WSO6 (space group P4mm)
functional: revTPSS
remark: doubtful: it includes the strain energy of another functional's geometry
ΔEf: -1.1 eV per atom

In3PSb2 (space group Imm2, No. 44), +0.75% uniaxial strain along [100]
functional: DFT (PBEsol)
ΔE vs. the undeformed cell: 0.343 meV per atom
σ_uniaxial (tensile > 0): 0.472 GPa

GaAlN2 (space group Cm, No. 8)
functional: GW (G₀W₀@PBE)
calculated band-gap energy: 4.0 eV

Li2Be2CSe (space group P4mm, No. 99)
functional: r2SCAN+D4
electron effective mass: 0.72 m_e

Zr2SSe2Te, freestanding sheet
functional: optB86b-vdW
remark: doubtful
work function: 5.3 eV

HfTi3O8 (space group P2, No. 3), +1% biaxial strain in the (001) plane
functional: GFN1-xTB (tight binding)
atomic volume: 10 A^3/atom

L10 FeNi, -1% biaxial strain in the (001) plane
functional: EAM (force field)
lowest Γ-point phonon frequency excluding acoustic modes (imaginary reported as negative): 365.9 cm-1

PdAuSn8 (space group C222, No. 21)
functional: PET-OMat-S (machine-learned potential)
shear modulus (VRH average): 15.65 GPa
Young's modulus E in the Hill approximation: 42.52 GPa

SrPbHf2O6 (space group P4/mmm, No. 123)
functional: DFT (PBE)
remark: doubtful: it includes the strain energy of another functional's geometry
ΔEf: -3.0 eV per atom

Nb3CN2 (space group C2/m, No. 12), +3.6% uniaxial strain along [001], other dimensions held
functional: r2SCAN meta-GGA
nearest-neighbor distance averaged over all atoms: 2.208 angstrom
d_min(C–first shell): 2.193 angstrom
distance from C to its farthest first-shell neighbor: 2.224 angstrom

GeHf2O6 (space group C222, No. 21), at 1 GPa
functional: DFT (PBEsol)
calculated lowest direct bandgap: 4.597 eV

Bi2MnFeO6 (space group R3), +1% biaxial strain in the (0001) plane
functional: DFT (PBEsol)
mean density of states in a window of roughly ±0.2 eV centred on EF: 0.410 states/eV per atom
DOS spin polarization near EF: -95.52 %
largest atomic spin magnetic moment: 3.477 μB
ΔE vs. the undeformed cell: 1.538 meV per atom
average in-plane stress (σxx + σyy)/2 (tensile > 0): 2.509 GPa

CsMnAuF6 (space group Imma)
functional: r2SCAN meta-GGA
total magnetic moment per atom: 0.4 Bohr magnetons per atom

GaAlAsSb (space group P3m1, No. 156), +0.5% uniaxial strain along [1-100]
functional: SevenNet-0+D3(BJ) (machine-learned potential)
ΔE vs. the undeformed cell: 0.118 meV per atom
σ_uniaxial (tensile > 0): 0.293 GPa

α-RuP4
functional: LAK
calculated lowest direct bandgap: 1.340 eV
observed: band gap 0.38 eV (r, CdP4 type, powder, 300 to 500 K, thermal gap, twice the resistivity activation energy, resistivity vs temperature)

TiYLu2O6 (space group R32, No. 155)
functional: DFT (PBEsol)
calculated density: 7.321 g/cm^3
nearest-neighbor distance averaged over all atoms: 2.028 angstrom
lattice parameter a: 5.666 angstrom
unit cell dimension c: 14.26 angstrom
mean distance between the titanium site and the 3 closest atoms: 1.908 angstrom